Simulation summary

ScTi2Pd9 [P4/mmm]
functional: r²SCAN
density of states at the Fermi level: 0.16 per eV per atom

Mg8Rh2Ga [C2/m]
functional: r²SCAN
density of states at the Fermi level: 0.29 per eV per atom

Ti3TaSe8 [R-3m]
functional: r²SCAN+rVV10
density of states at the Fermi level: 0.42 per eV per atom

ZrGa2Al3 [C2/c]
functional: r²SCAN
density of states at the Fermi level: 0.34 per eV per atom

MgTi2Ni3 [P4/mmm]
functional: r²SCAN
density of states at the Fermi level: 0.81 per eV per atom

MgIn4Ga [Pmmm]
functional: r²SCAN
density of states at the Fermi level: 0.38 per eV per atom

Y2TiIr4Si3 [P-4m2]
functional: r²SCAN
density of states at the Fermi level: 0.45 per eV per atom

Zr2TiNiPd3As4 [Pm]
functional: r²SCAN
density of states at the Fermi level: 0.14 per eV per atom

YAgZn17 [R3m]
functional: r²SCAN
density of states at the Fermi level: 0.25 per eV per atom

MnCo4Zn [C2/m]
functional: r²SCAN
density of states at the Fermi level: 0.62 per eV per atom

Ca4AgAu5 [P4/mmm]
functional: r²SCAN
density of states at the Fermi level: 0.46 per eV per atom

YZrAl2 [Pmmm]
functional: r²SCAN
density of states at the Fermi level: 0.60 per eV per atom

Zr2Cr4Si5 [Ibam]
functional: r²SCAN
density of states at the Fermi level: 0.47 per eV per atom

Ba2Au12Al7 [P-6]
functional: r²SCAN
density of states at the Fermi level: 0.31 per eV per atom

LaPd3Au2 [P6/mmm]
functional: r²SCAN
density of states at the Fermi level: 0.38 per eV per atom

Ni2MnPtO8 [P2/m]
functional: r²SCAN+U
density of states at the Fermi level: 0.28 per eV per atom

Y12Cu6Sn [Im-3]
functional: r²SCAN
density of states at the Fermi level: 0.75 per eV per atom

RbNaPa2S5 [I4/mcm]
functional: r²SCAN+rVV10
density of states at the Fermi level: 0.19 per eV per atom

BaPd2Sn [Pmmn]
functional: r²SCAN
density of states at the Fermi level: 0.63 per eV per atom

La4B2N5 [C2/m]
functional: r²SCAN
density of states at the Fermi level: 0.11 per eV per atom

LaAu2Al5 [Immm]
functional: r²SCAN
density of states at the Fermi level: 0.32 per eV per atom

Zr3Ni8Cu [R3m]
functional: r²SCAN
density of states at the Fermi level: 0.73 per eV per atom

V4W [R-3m]
functional: r²SCAN
density of states at the Fermi level: 1.25 per eV per atom

Sr5P9 [Fdd2]
functional: r²SCAN
density of states at the Fermi level: 0.24 per eV per atom